Sr2N [R-3m] by LDA (remark: doubtful: it includes the strain energy of another functional's geometry) → formation energy from the elements -0.80 eV atom⁻¹
PdCdSi [Fmmm, no. 69] by PBEsol → formation energy from the elements -0.20 eV atom⁻¹
In2GaAlSb4 [P-4m2, no. 115] by PBEsol (remark: doubtful: it includes the strain energy of another functional's geometry) → formation energy from the elements -0.09 eV atom⁻¹
indium(II) telluride [C2/m, no. 12] by r2SCAN+D3(BJ) (remark: doubtful: it includes the strain energy of another functional's geometry) → formation energy from the elements -0.40 eV atom⁻¹ [experimental value: InTe (I4/mcm): formation enthalpy = -17.2 kcal/mol, or -0.373 eV/atom (298 K)]
La2ScInO6 [P21/c, no. 14] by PBEsol → formation energy from the elements -3.09 eV atom⁻¹
Hf5ZrCN5 [Cm] by r²SCAN → formation energy from the elements -1.80 eV atom⁻¹
CoNiCu2 [P3m1] by PET-OMat-S (machine-learned potential) → formation energy from the elements 0.05 eV atom⁻¹
Ti3SiGe4 [P3m1, no. 156] by MS2 (remark: doubtful: it includes the strain energy of another functional's geometry) → formation energy from the elements 0.49 eV atom⁻¹
ordered In0.5Ga0.5P [P-4m2, no. 115] by PBEsol → formation energy from the elements -0.28 eV atom⁻¹
Ti4MoN5 [R-3m, no. 166] by WC (remark: doubtful: it includes the strain energy of another functional's geometry) → formation energy from the elements -1.63 eV atom⁻¹
Rb2PbCdF6 [P4/mmm, no. 123] by PET-MAD-S 1.6 (machine-learned potential) → formation energy from the elements -2.69 eV atom⁻¹
WMoSe2Te2 [P3m1, no. 156] by SCAN (remark: doubtful: it includes the strain energy of another functional's geometry) → formation energy from the elements -0.34 eV atom⁻¹
IrCo2Ni [P3m1, no. 156] by r²SCAN (remark: doubtful: it includes the strain energy of another functional's geometry) → formation energy from the elements 0.04 eV atom⁻¹
Zr3Si2O10 [C2/m, no. 12] by MACE-MPA-0 (machine-learned potential) → formation energy from the elements -3.06 eV atom⁻¹
Cr7HgO12 [R-3, no. 148] by PBE+U → formation energy from the elements -1.98 eV atom⁻¹
NiMn2S4 [Fd-3m] by PBE → formation energy from the elements -0.61 eV atom⁻¹